First-principles data

When Cs4CrTe4 (I-42m) is calculated with DFT-PBEsol, the ΔH_f is -0.7 eV/atom. When Zn3Ga5 (R-3m) is calculated with DFT-HSE06, the ΔH_f is 0.1 eV/atom. We ran DFT-r2SCAN on orthorhombic Mg-Pd-Ag compound MgPd₆Ag₅ (Cmmm) and found that its ΔH_f is -0.2 eV/atom. When monoclinic NbS₃Se₂TeW₂ (Cm) is calculated with MACE-MPA-0 (machine-learned potential) (remark: doubtful: it includes the strain energy of another functional's geometry), the ΔH_f is -0.7 eV/atom.